DFT-LDA gives Sb substituting for Sn (site 2 of 2) in SnGeO4 [Pmmm] (1 in 6) a calculated largest Eg near the Fermi energy of 0.334 eV and a calculated gap between the highest occupied and lowest unoccupied levels of 0.000 eV.
HSE06 hybrid DFT gives a neutral copper interstitial (Cu_i) in Rb2CdCl2Br2 [I4/mmm] (35 atoms per supercell, pure elements as reference) (remark: doubtful: it includes the strain energy of another functional's geometry) a formation enthalpy of 2.05 eV.
r²SCAN+SOC predicts that silicon substituting for antimony (Si_Sb) (site 1 of 3) in ordered In0.5Al0.5P0.25Sb0.75 [Pm] (1/12 substitution) (remark: doubtful) has a substitutional energy of 0.81 eV.
TM gives antimony substituting for cadmium (Sb_Cd) (site 1 of 2) in ordered Cd0.5Zn0.5S0.75Se0.25 [R3m] (1/8 substitution) a total magnetic moment per cell of 0.926 μB and a maximum site-projected spin moment of 0.218 μB.
HSE06 hybrid DFT gives the (100) surface of SrCo2Ga5 [Immm] (5.9 Å film) an average DOS within approximately ±0.2 eV of the Fermi level of 0.370 states/eV per atom.
TM gives a neutral Mg-on-Sc antisite (site 1 of 2) in MgSc2MoO6 [R3] (40-atom cell) a total magnetic moment per cell of 1 μB and a maximum site-projected spin moment of 1.548 μB.
r²SCAN+D3(BJ)-ATM gives the (110) surface of RhPd5 [P4/mmm] (5.8 Å film) a specific surface energy of 2.10 J m-2.
r2SCAN meta-GGA predicts that P substituting for N in Sr3NBi [P63/mmc] (1 in 6) has an a of 7.388 Å, a c-axis lattice parameter of 6.558 Å, an average of the 6 shortest interatomic distances from the doping site of 2.826 Å and a per-atom volume change ΔV/V0 of 4.494 %.
rev-vdW-DF2 gives TiPtS4 [P-3m1] an a of 3.491 Å and a c-axis lattice parameter of 10.74 Å.
WC predicts that Ag6Zn6Sn [C2/m] has an average DOS within approximately ±0.4 eV of the Fermi level of 0.276 states/eV per atom.
MACE-MPA-0 (machine-learned potential) predicts that Fe2Ga3 [P-3m1] has a lowest zone-centre optic mode frequency (negative when imaginary) of 95.24 1/cm.
r²SCAN+rVV10 gives Fe2Ga2S5 [P63/mmc] (remark: not the ground state) a formation energy from the elements of -0.70 eV/atom.
r²SCAN+SOC predicts that ordered Cs0.2K0.8H [C2/m] has a cell volume per atom of 24.6 Å³/atom.
EAM (force field) predicts that Ag4Cu3Al [R3m] has a G_VRH of 34.25 GPa, a modulus of elasticity (Hill average) of 93.45 GPa, an elastic stiffness coefficient c11 of 172.3 GPa, an elastic stiffness coefficient c12 of 90.31 GPa, an elastic stiffness coefficient c13 of 81.16 GPa and an elastic stiffness coefficient c33 of 181.7 GPa.
TM predicts that HfSnS2 [R-3m] has an average DOS within approximately ±0.2 eV of the Fermi level of 0.466 states/eV per atom and an average Fermi velocity of 6.616 10⁵ m/s.
DFT (PBEsol) predicts that a (001) film of Ti2NbGe6 (~14 Å slab cut parallel to {0001} of the hexagonal parent structure, with Mo occupying the outermost Ti sites) has a workfunction of 4.56 eV.